Relaxed structures from a DFT study of Ni on W's site at the ⟨100⟩ edge dislocation in W (Im-3m)

They can include metastable forms and reference structures, such as a clean host or a free molecule. Learned potentials proposed many of the starting structures, and made any amorphous part.

The defect in the dipole's cell (NiW587), relaxed in PBEsol with the first 382 atoms held:
588
Lattice="33.445 0 0 0.0809 31.2054 2.2307 0 0 8.9226" pbc="T T T"
W 2.45 0.112 2.232
W 15.821 0.064 2.232
W 5.795 0.27 2.232
W 12.425 0.322 2.232
W 9.115 0.389 2.233
W 17.658 2.068 2.232
W 0.664 2.185 2.232
W 3.999 2.333 2.232
W 14.274 2.309 2.232
W 7.396 2.539 2.232
W 10.779 2.627 2.232
W 22.636 4.068 2.231
W 25.859 4.076 2.231
W 19.402 4.161 2.232
W 29.096 4.163 2.231
W 16.137 4.323 2.232
W 32.348 4.284 2.231
W 2.171 4.414 2.232
W 12.809 4.541 2.233
W 5.481 4.56 2.232
W 8.957 4.834 2.232
W 21.084 6.326 2.231
W 24.266 6.288 2.231
W 27.449 6.329 2.231
W 17.896 6.437 2.232
W 30.641 6.422 2.231
W 0.392 6.541 2.232
W 14.69 6.59 2.232
W 3.595 6.667 2.232
W 11.393 6.681 2.233
W 6.807 6.814 2.232
W 22.718 8.534 2.231
W 25.854 8.534 2.232
W 19.59 8.608 2.232
W 28.993 8.598 2.231
W 16.487 8.743 2.232
W 32.126 8.707 2.232
W 1.792 8.837 2.232
W 13.454 8.913 2.232
W 4.85 8.987 2.232
W 7.802 9.185 2.233
W 10.563 9.183 2.232
W 21.205 10.814 2.231
W 24.3 10.77 2.231
W 27.401 10.803 2.231
W 18.135 10.932 2.232
W 30.495 10.9 2.231
W 0.12 11.032 2.232
W 15.109 11.109 2.232
W 3.159 11.185 2.232
W 12.132 11.34 2.232
W 6.156 11.366 2.233
W 9.147 11.52 2.232
W 22.769 13.034 2.231
W 25.846 13.027 2.231
W 19.71 13.134 2.232
W 28.918 13.105 2.231
W 31.969 13.237 2.232
W 16.683 13.304 2.232
W 1.557 13.392 2.232
W 13.679 13.516 2.232
W 4.576 13.559 2.232
W 7.603 13.698 2.233
W 10.657 13.694 2.232
W 18.22 15.505 2.232
W 33.437 15.603 2.232
W 15.21 15.702 2.232
W 3.022 15.76 2.233
W 6.063 15.893 2.233
W 9.124 15.944 2.233
W 12.184 15.875 2.233
W 1.46 17.969 2.232
W 4.512 18.101 2.233
W 13.72 18.072 2.232
W 7.584 18.179 2.233
W 10.661 18.172 2.233
W 2.935 20.306 2.233
W 6.028 20.403 2.233
W 9.13 20.437 2.233
W 12.224 20.392 2.233
W 4.436 22.608 2.233
W 13.839 22.598 2.232
W 7.576 22.673 2.232
W 10.712 22.672 2.233
W 2.789 24.784 2.233
W 5.981 24.877 2.233
W 9.164 24.918 2.233
W 12.345 24.88 2.233
W 4.334 27.044 2.233
W 14.027 27.045 2.232
W 7.571 27.131 2.233
W 10.794 27.138 2.233
W 2.628 29.161 2.232
W 5.926 29.295 2.233
W 12.462 29.318 2.232
W 9.198 29.371 2.233
W 0.782 0.036 4.463
W 4.119 0.189 4.463
W 14.101 0.205 4.463
W 7.46 0.346 4.463
W 10.766 0.388 4.463
W 32.454 2.115 4.462
W 15.971 2.182 4.463
W 2.324 2.257 4.463
W 5.684 2.424 4.463
W 12.457 2.529 4.462
W 9.075 2.605 4.463
W 21.022 4.102 4.462
W 24.245 4.059 4.462
W 27.475 4.113 4.462
W 17.77 4.238 4.462
W 30.719 4.221 4.462
W 0.532 4.348 4.462
W 14.488 4.428 4.463
W 3.808 4.481 4.462
W 7.179 4.674 4.463
W 10.594 4.912 4.462
W 22.674 6.297 4.462
W 25.855 6.3 4.462
W 19.489 6.374 4.462
W 29.042 6.37 4.462
W 16.29 6.512 4.463
W 32.237 6.48 4.462
W 1.988 6.603 4.462
W 5.187 6.731 4.463
W 13.061 6.655 4.463
W 8.479 6.904 4.462
W 24.284 8.525 4.462
W 21.151 8.563 4.462
W 27.423 8.559 4.462
W 30.56 8.65 4.462
W 18.032 8.67 4.462
W 0.24 8.77 4.463
W 14.951 8.826 4.463
W 3.329 8.908 4.463
W 11.968 9.009 4.462
W 6.335 9.067 4.464
W 9.197 9.36 4.463
W 22.75 10.782 4.462
W 25.85 10.777 4.462
W 28.95 10.845 4.462
W 19.666 10.865 4.462
W 16.614 11.014 4.463
W 32.033 10.962 4.462
W 1.644 11.107 4.463
W 13.614 11.212 4.463
W 4.661 11.273 4.463
W 7.637 11.475 4.463
W 10.658 11.481 4.463
W 24.307 13.019 4.462
W 21.236 13.073 4.462
W 27.384 13.057 4.462
W 18.192 13.211 4.462
W 30.446 13.166 4.462
W 0.043 13.313 4.463
W 15.179 13.408 4.463
W 3.068 13.475 4.463
W 6.085 13.639 4.463
W 12.176 13.619 4.463
W 9.13 13.722 4.463
W 16.715 15.603 4.463
W 1.507 15.683 4.463
W 4.54 15.831 4.463
W 13.7 15.797 4.463
W 7.59 15.933 4.464
W 10.656 15.926 4.463
W 2.984 18.04 4.463
W 15.238 17.995 4.463
W 12.194 18.133 4.463
W 6.046 18.15 4.464
W 9.123 18.187 4.464
W 13.764 20.341 4.463
W 4.48 20.361 4.463
W 7.579 20.429 4.463
W 10.68 20.424 4.464
W 2.869 22.557 4.463
W 6.007 22.647 4.463
W 12.279 22.643 4.463
W 9.146 22.681 4.463
W 4.387 24.836 4.464
W 13.94 24.833 4.463
W 7.574 24.906 4.463
W 10.756 24.91 4.463
W 2.711 26.986 4.463
W 5.955 27.093 4.463
W 9.185 27.148 4.463
W 12.408 27.104 4.463
W 4.28 29.231 4.463
W 14.113 29.237 4.463
W 7.566 29.345 4.463
W 10.829 29.363 4.463
W 2.45 0.112 6.693
W 15.821 0.064 6.694
W 5.795 0.27 6.694
W 12.425 0.322 6.694
W 9.115 0.389 6.694
W 17.658 2.068 6.693
W 0.664 2.185 6.693
W 3.999 2.333 6.693
W 14.274 2.309 6.694
W 7.396 2.539 6.694
W 10.779 2.627 6.694
W 22.636 4.068 6.693
W 25.859 4.076 6.693
W 19.402 4.161 6.693
W 29.096 4.163 6.693
W 16.137 4.323 6.693
W 32.348 4.284 6.693
W 2.171 4.414 6.693
W 12.809 4.541 6.694
W 5.481 4.56 6.694
W 8.957 4.834 6.694
W 21.084 6.326 6.693
W 24.266 6.288 6.693
W 27.449 6.329 6.693
W 17.896 6.437 6.693
W 30.641 6.422 6.693
W 0.392 6.541 6.693
W 14.69 6.59 6.693
W 3.595 6.667 6.693
W 11.393 6.681 6.694
W 6.807 6.814 6.693
W 22.718 8.534 6.693
W 25.854 8.534 6.693
W 19.59 8.608 6.693
W 28.993 8.598 6.693
W 16.487 8.743 6.693
W 32.126 8.707 6.693
W 1.792 8.837 6.693
W 13.454 8.913 6.693
W 4.85 8.987 6.694
W 7.802 9.185 6.694
W 10.563 9.183 6.694
W 21.205 10.814 6.693
W 24.3 10.77 6.692
W 27.401 10.803 6.693
W 18.135 10.932 6.693
W 30.495 10.9 6.693
W 0.12 11.032 6.693
W 15.109 11.109 6.693
W 3.159 11.185 6.693
W 12.132 11.34 6.693
W 6.156 11.366 6.694
W 9.147 11.52 6.694
W 22.769 13.034 6.693
W 25.846 13.027 6.693
W 19.71 13.134 6.693
W 28.918 13.105 6.693
W 31.969 13.237 6.693
W 16.683 13.304 6.693
W 1.557 13.392 6.693
W 13.679 13.516 6.694
W 4.576 13.559 6.694
W 7.603 13.698 6.694
W 10.657 13.694 6.694
W 18.22 15.505 6.693
W 33.437 15.603 6.694
W 15.21 15.702 6.693
W 3.022 15.76 6.694
W 6.063 15.893 6.694
W 9.124 15.944 6.694
W 12.184 15.875 6.694
W 1.46 17.969 6.694
W 4.512 18.101 6.694
W 13.72 18.072 6.694
W 7.584 18.179 6.694
W 10.661 18.172 6.694
W 2.935 20.306 6.694
W 6.028 20.403 6.694
W 9.13 20.437 6.694
W 12.224 20.392 6.694
W 4.436 22.608 6.694
W 13.839 22.598 6.694
W 7.576 22.673 6.694
W 10.712 22.672 6.694
W 2.789 24.784 6.694
W 5.981 24.877 6.694
W 9.164 24.918 6.694
W 12.345 24.88 6.694
W 4.334 27.044 6.694
W 14.027 27.045 6.694
W 7.571 27.131 6.694
W 10.794 27.138 6.694
W 2.628 29.161 6.694
W 5.926 29.295 6.694
W 12.462 29.318 6.694
W 9.198 29.371 6.694
W 0.782 0.036 8.924
W 4.119 0.189 8.924
W 14.101 0.205 8.925
W 7.46 0.346 8.925
W 10.766 0.388 8.925
W 32.454 2.115 8.924
W 15.971 2.182 8.924
W 2.324 2.257 8.924
W 5.684 2.424 8.925
W 12.457 2.529 8.924
W 9.075 2.605 8.925
W 21.022 4.102 8.924
W 24.245 4.059 8.924
W 27.475 4.113 8.924
W 17.77 4.238 8.924
W 30.719 4.221 8.924
W 0.532 4.348 8.924
W 14.488 4.428 8.925
W 3.808 4.481 8.924
W 7.179 4.674 8.924
W 10.594 4.912 8.924
W 22.674 6.297 8.924
W 25.855 6.3 8.924
W 19.489 6.374 8.924
W 29.042 6.37 8.923
W 16.29 6.512 8.924
W 32.237 6.48 8.924
W 1.988 6.603 8.924
W 5.187 6.731 8.925
W 13.061 6.655 8.925
W 8.479 6.904 8.924
W 24.284 8.525 8.924
W 21.151 8.563 8.924
W 27.423 8.559 8.924
W 30.56 8.65 8.924
W 18.032 8.67 8.924
W 0.24 8.77 8.924
W 14.951 8.826 8.924
W 3.329 8.908 8.924
W 11.968 9.009 8.924
W 6.335 9.067 8.925
W 9.196 9.36 8.925
W 22.75 10.782 8.924
W 25.85 10.777 8.924
W 28.95 10.845 8.924
W 19.666 10.865 8.924
W 16.614 11.014 8.925
W 32.033 10.962 8.924
W 1.644 11.107 8.925
W 13.614 11.212 8.924
W 4.661 11.273 8.925
W 7.637 11.475 8.925
W 10.658 11.481 8.925
W 24.307 13.019 8.924
W 21.236 13.073 8.924
W 27.384 13.057 8.924
W 18.192 13.211 8.924
W 30.446 13.166 8.924
W 0.043 13.313 8.925
W 15.179 13.408 8.924
W 3.068 13.475 8.924
W 6.085 13.639 8.925
W 12.176 13.619 8.925
W 9.13 13.722 8.925
W 16.715 15.603 8.924
W 1.507 15.683 8.924
W 4.54 15.831 8.924
W 13.7 15.797 8.924
W 7.59 15.933 8.924
W 10.656 15.926 8.924
W 2.984 18.04 8.924
W 15.238 17.995 8.924
W 12.194 18.133 8.924
W 6.046 18.15 8.924
W 9.123 18.187 8.924
W 13.764 20.341 8.924
W 4.48 20.361 8.924
W 7.579 20.429 8.924
W 10.68 20.424 8.924
W 2.869 22.557 8.924
W 6.007 22.647 8.924
W 12.279 22.643 8.924
W 9.146 22.681 8.924
W 4.387 24.836 8.924
W 13.94 24.833 8.924
W 7.574 24.906 8.924
W 10.756 24.91 8.924
W 2.711 26.986 8.924
W 5.955 27.093 8.924
W 9.185 27.148 8.924
W 12.408 27.104 8.924
W 4.28 29.231 8.924
W 14.113 29.237 8.924
W 7.566 29.345 8.924
W 10.829 29.363 8.924
W 24.232 1.834 2.231
W 20.969 1.887 2.232
W 27.503 1.909 2.231
W 30.801 2.045 2.232
W 21.249 15.334 2.231
W 24.307 15.267 2.231
W 27.364 15.319 2.23
W 30.405 15.448 2.231
W 22.776 17.522 2.229
W 25.825 17.523 2.23
W 19.751 17.686 2.231
W 28.85 17.65 2.231
W 31.871 17.813 2.232
W 16.746 17.901 2.232
W 24.285 19.714 2.224
W 21.29 19.852 2.228
W 27.27 19.852 2.228
W 30.27 20.019 2.231
W 18.316 20.093 2.231
W 33.31 20.173 2.232
W 15.293 20.274 2.232
W 22.843 21.976 2.231
W 25.627 22.045 2.235
W 28.582 22.22 2.229
W 19.965 22.286 2.233
W 31.641 22.367 2.232
W 1.304 22.498 2.233
W 16.939 22.462 2.232
W 29.845 24.538 2.232
W 18.74 24.615 2.23
W 33.041 24.665 2.234
W 15.534 24.77 2.232
W 24.454 26.317 2.174
W 20.639 26.648 2.24
W 27.956 26.644 2.229
W 31.264 26.792 2.231
W 1.084 26.923 2.233
W 17.298 26.882 2.231
W 22.654 28.576 2.241
W 26.018 28.652 2.23
W 19.169 28.891 2.232
W 29.431 28.872 2.232
W 32.765 29.022 2.231
W 15.774 29.137 2.232
W 24.313 30.811 2.234
W 21.003 30.887 2.232
W 27.629 30.929 2.231
W 17.611 31.14 2.232
W 30.979 31.095 2.232
W 26.651 24.411 2.258
W 22.036 24.489 2.251
W 22.603 1.842 4.462
W 25.862 1.856 4.462
W 19.318 1.969 4.462
W 29.148 1.973 4.463
W 22.776 15.284 4.462
W 25.839 15.278 4.462
W 19.731 15.407 4.462
W 28.887 15.376 4.462
W 31.922 15.523 4.463
W 24.301 17.495 4.462
W 21.254 17.584 4.462
W 27.342 17.575 4.462
W 30.36 17.732 4.462
W 18.25 17.796 4.462
W 33.386 17.893 4.462
W 22.774 19.721 4.462
W 25.787 19.748 4.462
W 28.766 19.935 4.462
W 19.812 19.986 4.462
W 31.786 20.098 4.462
W 1.397 20.243 4.463
W 16.813 20.19 4.462
W 24.214 21.874 4.462
W 27.089 22.139 4.462
W 21.448 22.178 4.463
W 30.101 22.296 4.462
W 18.471 22.377 4.463
W 33.191 22.435 4.463
W 15.395 22.537 4.463
W 24.972 24.32 4.463
W 20.369 24.539 4.463
W 28.252 24.471 4.462
W 31.448 24.602 4.463
W 1.194 24.727 4.463
W 17.138 24.694 4.463
W 22.864 26.264 4.462
W 26.255 26.546 4.463
W 29.624 26.725 4.462
W 18.949 26.773 4.463
W 32.899 26.859 4.463
W 15.662 26.969 4.463
W 24.352 28.572 4.462
W 20.971 28.677 4.463
W 27.746 28.78 4.462
W 17.464 29.022 4.462
W 31.107 28.95 4.462
W 0.976 29.093 4.463
W 22.664 30.816 4.462
W 25.966 30.854 4.462
W 19.329 31.001 4.462
W 29.308 31.015 4.462
W 32.646 31.17 4.462
W 24.233 1.833 6.693
W 20.968 1.89 6.693
W 27.503 1.909 6.693
W 30.8 2.043 6.693
W 21.249 15.334 6.694
W 24.307 15.267 6.693
W 27.364 15.319 6.693
W 30.405 15.448 6.693
W 22.776 17.522 6.695
W 25.825 17.523 6.694
W 19.751 17.686 6.693
W 28.85 17.65 6.693
W 31.871 17.814 6.693
W 16.746 17.9 6.693
W 24.285 19.714 6.7
W 21.29 19.851 6.697
W 27.27 19.852 6.695
W 30.27 20.019 6.693
W 18.316 20.093 6.693
W 33.31 20.173 6.693
W 15.293 20.274 6.693
W 22.842 21.975 6.693
W 25.627 22.046 6.688
W 28.582 22.22 6.695
W 19.965 22.286 6.691
W 31.64 22.367 6.693
W 1.304 22.498 6.693
W 16.938 22.463 6.693
W 26.65 24.411 6.668
W 22.04 24.489 6.672
W 29.845 24.538 6.694
W 18.74 24.614 6.695
W 33.041 24.665 6.691
W 15.534 24.77 6.693
W 20.64 26.647 6.684
W 27.956 26.644 6.695
W 31.264 26.792 6.694
W 1.084 26.923 6.693
W 17.298 26.882 6.694
W 22.654 28.575 6.684
W 26.018 28.653 6.694
W 19.169 28.891 6.693
W 29.431 28.872 6.693
W 32.765 29.022 6.694
W 15.774 29.138 6.693
W 24.313 30.811 6.69
W 21.003 30.887 6.692
W 27.63 30.93 6.694
W 17.611 31.14 6.693
W 30.979 31.095 6.693
W 24.453 26.318 6.75
W 22.603 1.841 8.923
W 25.862 1.856 8.923
W 19.318 1.969 8.924
W 29.148 1.973 8.923
W 22.776 15.287 8.923
W 25.839 15.281 8.923
W 19.732 15.411 8.924
W 28.887 15.378 8.923
W 31.922 15.524 8.924
W 24.3 17.504 8.923
W 21.26 17.597 8.923
W 27.336 17.582 8.923
W 30.359 17.732 8.924
W 18.25 17.796 8.924
W 33.386 17.894 8.924
W 22.79 19.773 8.923
W 25.768 19.788 8.923
W 28.769 19.928 8.923
W 19.81 19.982 8.924
W 31.787 20.098 8.924
W 1.397 20.243 8.924
W 16.812 20.192 8.924
W 24.21 22.061 8.922
W 27.104 22.133 8.923
W 21.444 22.176 8.924
W 30.103 22.294 8.924
W 18.47 22.379 8.924
W 33.192 22.436 8.924
W 15.396 22.537 8.924
Ni 25.395 24.179 8.923
W 20.373 24.536 8.924
W 28.26 24.473 8.924
W 31.445 24.601 8.924
W 1.195 24.726 8.924
W 17.141 24.696 8.924
W 22.698 26.381 8.925
W 26.224 26.526 8.923
W 29.623 26.725 8.924
W 18.96 26.773 8.924
W 32.9 26.857 8.924
W 15.663 26.969 8.924
W 24.338 28.589 8.923
W 20.963 28.691 8.924
W 27.737 28.771 8.924
W 17.464 29.023 8.924
W 31.106 28.951 8.924
W 0.976 29.091 8.924
W 22.665 30.816 8.923
W 25.964 30.851 8.924
W 19.326 31.003 8.924
W 29.305 31.012 8.924
W 32.645 31.17 8.924
